Compound; Space group; System; Method; Remark; Result
gas-phase ligand exchange MoCp2Cl2 + BH3 → MoHCp2Cl + BH2Cl; -; -; transition-state theory with Eckart tunneling on r²SCAN-D4//ωB97X-D3(BJ); not checked against measurements; "log10 of the rate constant in cm³ molecule⁻¹ s⁻¹ (100 °C, high-pressure limit) -19.1; log10 of the rate constant in cm³ molecule⁻¹ s⁻¹ (200 °C, high-pressure limit) -18.0; log10 of the rate constant in cm³ molecule⁻¹ s⁻¹ (300 °C, high-pressure limit) -17.3; log10 of the rate constant in cm³ molecule⁻¹ s⁻¹ (400 °C, high-pressure limit) -16.7"
one O2 molecule on free-standing graphene with a divacancy; -; -; rev-vdW-DF2 on r²SCAN+rVV10 geometries; "r2SCAN+rVV10 missed its lab check on the few such cases measured; the molecule can also react with the sheet"; adsorption energy (in its physisorption well, negative if bound) -0.131 eV
splitting of N2H4* into 2 NH2* on the molybdenum (321) facet bearing an acetylacetonate (acac) adlayer of 1.8 ligands per nm²; -; 1.67 nm² cell, acac: acetylacetonate; harmonic transition-state theory on RPBE//rev-vdW-DF2; the layer has a lower arrangement that the search missed; "log10 of the forward rate constant in s⁻¹ (200 °C) 12.6; log10 of the forward rate constant in s⁻¹ (300 °C) 12.8; log10 of the forward rate constant in s⁻¹ (400 °C) 12.9; log10 of the backward rate constant in s⁻¹ (300 °C, per site at unit coverages) -17.9"
low quartz (SiO2); -; Zr–Hf complex (Zr_Si–Hf_Si), charge +1, spin 1/2, about C1 symmetry, nucleus: Si with 4 O at 1.59 to 1.63 Å, 3.53 Å from the atom with the most spin; DD-PBE0 on HSE06 geometries; the isotropic part lacks core polarization; "isotropic ²⁹Si hyperfine coupling a 1.97 MHz; axial ²⁹Si hyperfine coupling b (A∥ = a + 2b) -0.34 MHz"
outward diffusion of B at the Ni/Si-terminated NiSi(010) surface; -; axes b < a < c, 1.7 B atoms/nm², from its most stable site up to 2.15 Å deep to that on the surface; BEEF-vdW + harmonic transition-state theory on rescaled rev-vdW-DF2 geometries and vibrations; "not checked against measurements; a host atom moved far off its site; metastable, as a structure with a displaced host atom lies over 1 eV lower"; "log10 of the rate constant in s⁻¹ (200 °C) 8.3; log10 of the rate constant in s⁻¹ (300 °C) 9.1; log10 of the rate constant in s⁻¹ (400 °C) 9.8"
cubic SrTiO3; -; Ce dopant on a Ti site; HSE06 hybrid DFT; "less sure for a partly filled d or f shell; the carriers may be the host's own; a charge may not be stable; the host's gap is unsure; not checked against measurements"; "transition level above valence band (+2/0) 0.62 eV; transition level below conduction band (+2/0) 2.71 eV"
Fe_6 on clean GaAs(110); -; most stable three-dimensional or standing geometry; r²SCAN+rVV10; -; "shortest Fe-Fe distance within the cluster 2.33 Å; shortest distance to a surface As atom 2.43 Å; net Bader charge on the cluster 1.43 e; net Hirshfeld spin moment on the cluster 17.9 μB; adhesion energy against the free cluster frozen in this shape (positive if bound) 6.71 eV"
*Al(C2H5)2Cl → *Al(C2H5)Cl + *C2H5 on the Al-terminated (10-11) facet of Ni2Al3; -; -; optB88-vdW//rev-vdW-DF2; the same calculation in rev-vdW-DF2 missed its lab check; "activation barrier from the adsorbed reactant 0.24 eV; energy of the transition state relative to the gas-phase reactant -1.71 eV"
post-reaction complex of the gas-phase ligand exchange Co(acac)2 + SiCl4 → Co(acac)Cl + SiCl3OC(CH3)(CHC(CH3)(O)); -; "quartet; acac: acetylacetonate"; ωB97X-D3(BJ); -; "Co-O distance (bond that the reaction breaks) 2.96 Å; Co-O Mayer bond order (bond that the reaction breaks) 0.00; Si-Cl distance (bond that the reaction breaks) 3.91 Å; Si-Cl Mayer bond order (bond that the reaction breaks) 0.03; Co-Cl distance (bond that the reaction forms) 2.22 Å; Co-Cl Mayer bond order (bond that the reaction forms) 0.77"
fluorinated wurtzite ZnO(10-10) with 11.9 F per nm²; -; "surface Zn atom (bonded to 2 F and O, and to Cl of the adsorbate; 1.2 Å below the adsorbate-free surface's top heavy atom) beside reacted TaCl5 (split into Cl4Ta (on F, O and Zn) and Cl (on Zn)), areal coverage of 0.75 per square nanometer"; r²SCAN ΔSCF on r²SCAN+rVV10 geometries; "its lab check passed, but had no case like this; the surface is metastable, as it has a lower form; other products may be lower"; "core-level Zn 2p3/2 binding-energy shift (relative to the substrate's own line) 0.51 eV; initial-state part of the Zn 2p3/2 shift (relative to the substrate's own line) -0.03 eV; final-state (screening) part of the Zn 2p3/2 shift (relative to the substrate's own line) 0.54 eV"
zero-bias junction of FE HfO2(001) (Pca2_1) with N-terminated HfN(111) on both sides; -; d = 8 cation planes, B1-phase HfN strained to be commensurate with the film, one domain, abrupt junctions, P referred to the cubic fluorite parent phase; PBEsol on r²SCAN+rVV10 geometries; "the same calculation in HSE06 missed its lab check; the electrode is strained by up to 5.8%; an electrode reconstructed"; "electron barrier (interface that the polarization points away from) 2.09 eV; electron barrier (interface that the polarization points toward) 2.41 eV; hole barrier (interface that the polarization points away from) 2.36 eV; hole barrier (interface that the polarization points toward) 2.05 eV"
monoclinic HfO2; P21/c; Al on Hf's site next to Zr on Hf's site, charge 0, spin 1/2, about C1 symmetry, nucleus: Zr with 7 O at 2.05 to 2.42 Å, part of the defect, 4.75 Å from the atom with the most spin; PBEsol on HSE06 geometries; "a lower, rearranged state exists; the isotropic part is numerically unsure by about 3 MHz; the isotropic part lacks core polarization"; isotropic ⁹¹Zr hyperfine coupling a 1.40 MHz
2D SnSe (monolayer, SnS prototype); -; at -2% biaxial strain, in a form that is relaxed from a start with the two planes slid opposite ways, and the metals close together between the chalcogens, on the polar form's lattice; r2SCAN meta-GGA; not checked against measurements; energy relative to the polar form 195.56 meV per 4-atom cell
P21/c Hf0.5Zr0.5O2 with 3.12% of the cations replaced by Be, charge-balanced by O vacancies at 1.56% site concentration; -; epitaxial constraint: polar phase (111), biaxial strain 0%, orientation of lowest energy for this phase, 1 SQS, Zr16Hf15BeO63; GGA-PBEsol; "not checked against measurements; the monoclinic phase is strongly distorted"; energy relative to the polar Pca21 film 29.6 meV per formula unit
monoclinic ZrO2; -; In dopant on a Zr site, charge 0, spin 1/2, about C1 symmetry, nucleus: O with 2 Zr at 2.02 to 2.15 Å and 1 In at 2.12 Å, 3.04 Å from the atom with the most spin; HSE06 hybrid DFT; a lower, rearranged state exists; "principal ¹⁷O hyperfine value (smallest in size) 1.16 MHz; principal ¹⁷O hyperfine value (middle in size) 1.34 MHz; principal ¹⁷O hyperfine value (largest in size) -8.97 MHz; core-polarization part of the isotropic ¹⁷O hyperfine coupling 2.68 MHz"
Ta; Im-3m; vacancy-assisted Y migration, substitutional on the Ta site, paired with V_Ta; optB86b-vdW on r²SCAN geometries; "not checked against measurements; may not be converged with the cell's size"; solute-vacancy binding energy (positive if they attract) 1.07 eV